DFT results

crystal	space group	system	method	result
Ag2GaAlO4	P-3m1	temperature: 300, carriers: holes, doping: 19	r2SCAN	second-best-axis μ_p at room temperature computed with AMSET 12 cm² V⁻¹ s⁻¹; relative contribution of polar optical phonons to hole scattering in the pure crystal at room temperature 50 %; intrinsic hole–polar-phonon scattering rate at room temperature 41.4 per ps; μ_h (p = 10¹⁹ cm⁻³, 300 K, AMSET) 7 cm² V⁻¹ s⁻¹; hole conductivity σ_p from AMSET (10¹⁹ holes/cm³, 300 K) 11 S/cm; p-type PF_max (AMSET, best axis, 300 K) 83.4 μW/(cm K²)
alpha-SnS	Pnma, #62	temperature: 300, carriers: holes, doping: 19	r2SCAN	second-best-axis μ_p at room temperature computed with AMSET 132 cm² V⁻¹ s⁻¹; relative contribution of polar optical phonons to hole scattering in the pure crystal at room temperature 90 %; intrinsic hole–polar-phonon scattering rate at room temperature 43.3 per ps; μ_h (p = 10¹⁹ cm⁻³, 300 K, AMSET) 132 cm² V⁻¹ s⁻¹; hole conductivity σ_p from AMSET (10¹⁹ holes/cm³, 300 K) 211 S/cm; valence-band deformation potential 5.0 eV